{"compound": "near-interfacial C_i defect in the SiO2-on-4H-SiC(1-100) structure", "system": "1.1 Å into the amorphous SiO2 from interface 1, bonded to 1 C + 1 O at charge +2, bonded to 1 O + 2 Si at charge -2", "method": "HSE", "remark": "one site in one model", "net spin moment (charge state -1) [μB]": 1, "length of the C atom's shortest bond, to O (charge state -1) [Å]": 1.341, "intrinsic atomic orbital (IAO) charge of the C atom (charge state -1) [e]": 0.00, "largest Hirshfeld spin of one atom, on C (charge state -1) [μB]": 0.55}